HSE06 predicts that Rh3PtGa2 (P2/m) (biaxial ε_∥ = +3%, (001) plane) has a mean density of states in a window of roughly ±0.2 eV centred on E_F of 0.502 states/eV per atom, a strain energy per atom of 26.16 meV/atom and an average of the two in-plane principal stresses (tension taken as positive) of 9.067 GPa.

rVV10 gives HfTiSe2Te2 (P3m1) (under biaxial strain of +2% in the (0001) plane, other dimensions fixed) a mean density of states in a window of roughly ±0.2 eV centred on E_F of 0.363 states/eV per atom, a strain energy per atom of 6.382 meV/atom and an average of the two in-plane principal stresses (tension taken as positive) of 1.894 GPa.

LDA predicts that BaMg5P4 (P-3m1) (+0.75% uniaxial strain along [1-100]) has a computed band gap of 0.77 eV.

PBEsol predicts that Ba3Ti2SnO9 (P-3m1) (remark: without LO-TO splitting) has a maximum zone-center phonon frequency (no LO-TO splitting) of 742 cm^-1.

HSE06 predicts that CuGaSiO4 (Imma) (in the unit cell of CuInSiO4) has a computed band gap of 1.02 eV.

r2SCAN gives RbK2H2F (I4/mmm) a lowest q = 0 optical phonon frequency ν_opt (minus sign if imaginary) of 59.18 cm^-1, an average ε_∞ of 2.392, a polarization-averaged long-wavelength refractive index of 1.546 and a birefringence (n_e − n_o) of 0.003.

LDA predicts that Sc3CuO6 (P-1) (under biaxial strain of +3% in the (010) plane, other dimensions fixed) has a strain energy per atom of 24.07 meV/atom and an average of the two in-plane principal stresses (tension taken as positive) of 11.55 GPa.

LDA gives hexagonal BaBr2 (P-62m) an average ε_∞ of 3.800, a polarization-averaged long-wavelength refractive index of 1.949 and a birefringence (n_e − n_o) of -0.027. Experimentally, BaBr2 (Pnma) has a refractive index of 1.75 (at 589 nm, 298 K).

PET-MAD-S 1.6 (machine-learned potential) gives CdHg3S2Te2 (R3m) a bulk modulus B_0 of 43 GPa.

HSE06 predicts that Zr2SnN (R3m) has a computed band gap of 0.00 eV.

r2SCAN predicts that NaPbSeI (R3m) has an a-axis length of 4.392 Å, a c of 22.84 Å, a volumetric mass density of 5.693 g/cm³ and a ⟨d_NN⟩ of 3.047 Å.

r2SCAN gives wurtz-stannite Cu2ZnSiS4 (biaxial ε_∥ = +1.5%, (001) plane) an ε_s of 9.0.